Calculated properties

binary-encounter-Bethe (BEB) theory on G0W0 levels//ωB97X-D3(BJ) run on gaseous MnCp(CO)(CNMe), name: carbonyl(cyclopentadienyl)(methyl isocyanide)manganese (remark: not checked against measurements; a ground state's spin is unsure) finished: electron-impact TICS at 50 eV = 25.6 Å², electron-impact TICS at 70 eV = 27.4 Å², electron-impact TICS at 100 eV = 27.0 Å², electron-impact TICS at 200 eV = 22.2 Å², electron-impact TICS at 500 eV = 13.4 Å², electron-impact TICS at 1000 eV = 8.26 Å²
binary-encounter-Bethe (BEB) theory on G0W0 levels//ωB97X-D3(BJ) run on gaseous Nb(NH2)3, name: triamidoniobium (remark: not checked against measurements) finished: electron-impact TICS at 50 eV = 15.0 Å², electron-impact TICS at 70 eV = 15.6 Å², electron-impact TICS at 100 eV = 15.0 Å², electron-impact TICS at 200 eV = 11.8 Å², electron-impact TICS at 500 eV = 6.93 Å², electron-impact TICS at 1000 eV = 4.19 Å²
binary-encounter-Bethe (BEB) theory on G0W0 levels//ωB97X-D3(BJ) run on gaseous TaEtCl3, name: trichloro(ethyl)tantalum (remark: not checked against measurements) finished: electron-impact TICS at 50 eV = 20.5 Å², electron-impact TICS at 70 eV = 21.3 Å², electron-impact TICS at 100 eV = 20.4 Å², electron-impact TICS at 200 eV = 15.8 Å², electron-impact TICS at 500 eV = 9.09 Å², electron-impact TICS at 1000 eV = 5.46 Å²
binary-encounter-Bethe (BEB) theory on G0W0 levels//ωB97X-D3(BJ) run on gaseous GaHMe, name: hydrido(methyl)gallium (remark: not checked against measurements) finished: electron-impact TICS at 50 eV = 7.13 Å², electron-impact TICS at 70 eV = 7.35 Å², electron-impact TICS at 100 eV = 7.04 Å², electron-impact TICS at 200 eV = 5.62 Å², electron-impact TICS at 500 eV = 3.47 Å², electron-impact TICS at 1000 eV = 2.19 Å²